Computed values

crystal; space group; system; functional; remark; surface energy [J/m2]
hafnium platinum selenide (Hf6PtSe2); P-62m; (10-10) facet, 19.2 Å film; PBEsol; -; 1.36
niobium gold carbide (Nb2AuC); R3m; (11-20) facet, 7.8 Å film; HSE06; doubtful: it includes the strain energy of another functional's geometry; 2.40
magnesium scandium selenide (MgSc2Se); R-3m; (11-20) facet, 3.6 Å film; r2SCAN; -; 1.03
Mg4Ga2N; I41/amd; (110) surface, 6.0 Å film; PBEsol; -; 1.23
Br2Cl2Cs2Pb; I4/mmm; (001) facet, 8.9 Å film; PBEsol; -; 0.09
intermetallic Li2PtAl; F-43m; (110) facet, 8.5 Å film; r2SCAN+SOC; -; 1.13
VPtGa; I4mm; (110) surface, 5.9 Å film; r2SCAN; -; 1.87
Sc2ZrAl6; P6/mmm; (10-10) surface, 19.9 Å film; PET-MAD-S 1.6 (machine-learned potential); -; 1.32
intermetallic TiTcCoSn; F-43m; (110) facet, 6.5 Å film; AM05; doubtful: it includes the strain energy of another functional's geometry; 2.24
ScHf2NiCu2Al3; Amm2; (010) surface, 22.3 Å film; MACE-MPA-0 (machine-learned potential); -; 2.00
lanthanum gallium selenide (LaGaSe2); Cmcm; (110) facet, 8.2 Å film; PET-MAD-S 1.6 (machine-learned potential); -; 0.54
RbSb2Se4; P-1; (110) facet, 10.6 Å film; PET-OMat-S (machine-learned potential); -; 0.13